Calculated properties

According to vdW-DF3-opt2, TaTeS (space group P2/m, #10) has a volume of 22.8 Å³ per atom.
At the r2SCAN+rVV10 level, Hf9Mo4Co (space group P6_3/mmc, #194) shows a volume of 19.3 Å³ per atom.
According to HSE06+D3, InSiTe3 (space group R-3, #148) has a volume of 28.9 Å³ per atom.
At the r2SCAN+D4 level, BiSc2I2 (space group R-3m, #166) shows a volume of 31.5 Å³ per atom.
According to r2SCAN0, Hf12Sn3TaO32 (space group P1, #1) has a volume of 12.0 Å³ per atom.
According to r2SCAN meta-GGA, LiCd2GaS4 (space group Pmn2_1, #31) has a volume of 22.7 Å³ per atom.
According to r2SCAN meta-GGA, BaCuGa (space group P-6m2, #187) has a volume of 26.8 Å³ per atom.
According to r2SCAN meta-GGA, Lu2UO6 (space group Immm, #71) has a volume of 12.0 Å³ per atom.
At the r2SCAN meta-GGA level, Tm3Mg2Al (space group P4/mmm, #123) shows a volume of 24.8 Å³ per atom.
At the HSE06 hybrid DFT level, LaTmCu2W4O16 (space group P1, #1) shows a volume of 13.0 Å³ per atom.
According to r2SCAN+rVV10, K4SnCl6 (space group R-3c) has a volume of 29.4 Å³ per atom.
At the r2SCAN meta-GGA level, GdIrGe (space group Pnma, #62) shows a volume of 19.0 Å³ per atom.
At the HSE06 hybrid DFT level, CuGe2P3 (space group Cc, #9) shows a volume of 19.2 Å³ per atom.
At the r2SCAN meta-GGA level, Gd3Y13O24 (space group P1, #1) shows a volume of 15.1 Å³ per atom.
According to r2SCAN meta-GGA, Sc5Se3 (space group Pnma, #62) has a volume of 19.6 Å³ per atom.
According to r2SCAN meta-GGA, V5Si (space group Cmmm, #65) has a volume of 13.1 Å³ per atom.